## monoclinic HfO₂(001)/amorphous SiO₂ stack, Si atom (bonded to 4 O at 1.59 to 1.74 Å; 0.0 Å from the defect's centre; 0.6 Å into the amorphous SiO2 from the interface) at a regular Si atom (as a self-trapping site) (charge +2; 0.6 Å into the amorphous SiO2 from the interface) in a stack
PBEsol ΔSCF on HSE06 geometries results
remark: atoms' shifts narrowly missed their lab check; one small model of the interface; the frozen core made Si's shifts 12% too large in test molecules
defect-induced shift in the Si 2p binding energy of the same atom: 1.29 eV
initial-state term of ΔEB(Si 2p) relative to the same atom in the defect-free model: 1.34 eV
contribution of final-state screening to the silicon 2p XPS shift compared with the same atom without the defect: -0.05 eV

## nitrided SiO2 on the polar faces of 4H-SiC, Si atom (bonded to 3 O at 1.62 to 1.64 Å and 1 C at 1.96 Å; 1.0 Å from the defect's centre; 1.4 Å into the amorphous SiO2 from the interface at the C face (000-1) of 4H-SiC) at an O vacancy (charge 0; 0.6 Å into the amorphous SiO2 from the interface at the C face (000-1) of 4H-SiC) in a stack
HSE06 ΔSCF results
remark: atoms' shifts narrowly missed their lab check; one small model of the interface; a lower structure may be missing; the frozen core made Si's shifts 12% too large in test molecules
defect-induced shift in the Si 2p binding energy of the same atom: -0.04 eV

## nitrided SiO₂ on (001) silicon, Si atom (bonded to 1 Cl at 2.06 Å and 3 Si at 2.34 to 2.39 Å; bonded to the added Cl; 1.4 Å into the Si from the interface) at a Si dangling bond (backed by three Si) with added Cl (charge 0; 0.4 Å into the Si from the interface) in a stack
HSE06 ΔSCF results
remark: atoms' shifts narrowly missed their lab check; one small model of the interface; the frozen core made Si's shifts 12% too large in test molecules
defect-induced shift in the Si 2p binding energy of the same atom: 0.75 eV

## 4H-SiC, complex formed by vanadium substituting for Si and a C self-interstitial, 4H polytype, charge +3, on the Si site with 4 C at 1.88 to 1.89 Å, atom: Si with 4 C at 1.83 to 2.31 Å and 1 V at 2.55 Å, 2.6 Å from the defect
PBEsol ΔSCF on r2SCAN geometries results
remark: such values missed their lab check; the frozen core may make Si's shifts 10 to 20% too large
Si 2p core-level shift relative to the same site in the perfect crystal: 1.80 eV
Si 2p core-level binding energy shift relative to the average over Si sites in the perfect crystal: 1.82 eV

## HfO2/SiO2 on Si0.75Ge0.25(001) strained to Si, Si atom (bonded to 1 O at 1.61 Å, 1 Cl at 2.06 Å and 2 Ge at 2.36 Å; bonded to the added Cl; 0.4 Å into the Si0.75Ge0.25 from the Si0.75Ge0.25/SiO2 interface at the channel's lower face) at a Si dangling bond (backed by two Ge and one O) with added Cl (charge 0; 0.5 Å into the amorphous SiO2 from the Si0.75Ge0.25/SiO2 interface at the channel's lower face) in a stack
HSE06 ΔSCF results
remark: atoms' shifts narrowly missed their lab check; one small model of the interface; the alloy is an ordered stand-in; the frozen core made Si's shifts 12% too large in test molecules
defect-induced shift in the Si 2p binding energy of the same atom: 0.70 eV

## HfO2/SiO2 on Si0.5Ge0.5(001) strained to Si, Si atom (bonded to 1 O at 1.65 Å, 2 Ge at 2.39 to 2.42 Å and 1 Si at 2.48 Å; 1.3 Å from the defect's centre; 0.4 Å into the Si0.5Ge0.5 from the Si0.5Ge0.5/SiO2 interface at the channel's upper face) at an O vacancy (charge 0; 0.1 Å into the amorphous SiO2 from the Si0.5Ge0.5/SiO2 interface at the channel's upper face) in a stack
r2SCAN ΔSCF on HSE06 geometries results
remark: atoms' shifts narrowly missed their lab check; one small model of the interface; the alloy is an ordered stand-in; the frozen core made Si's shifts 12% too large in test molecules
defect-induced shift in the Si 2p binding energy of the same atom: -0.67 eV

## HfO₂/Si(001) interface, Si atom (bonded to 1 O at 1.67 Å and 2 Si at 2.38 Å; 2.1 Å from the defect's centre; 1.9 Å into the Si from the interface) at a Si vacancy (charge 0; 0.4 Å into the Si from the interface) in a stack
r2SCAN ΔSCF on HSE06 geometries results
remark: atoms' shifts narrowly missed their lab check; one small model of the interface; the frozen core made Si's shifts 12% too large in test molecules
defect-induced shift in the Si 2p binding energy of the same atom: 1.23 eV

## SiO₂ film on Si₃N₄, Si atom (bonded to 2 O at 1.60 to 1.62 Å and 2 N at 1.67 to 1.80 Å; bonded to the added O; 0.8 Å into the amorphous Si3N4 from the interface) at a Si dangling bond (backed by two N and one O) with added O (charge -1; 0.1 Å into the amorphous Si3N4 from the interface) in a stack
PBEsol ΔSCF on HSE06 geometries results
remark: atoms' shifts narrowly missed their lab check; one small model of the interface; a lower structure may be missing; the frozen core made Si's shifts 12% too large in test molecules
defect-induced shift in the Si 2p binding energy of the same atom: 0.16 eV
initial-state term of ΔEB(Si 2p) relative to the same atom in the defect-free model: 0.09 eV
contribution of final-state screening to the silicon 2p XPS shift compared with the same atom without the defect: 0.07 eV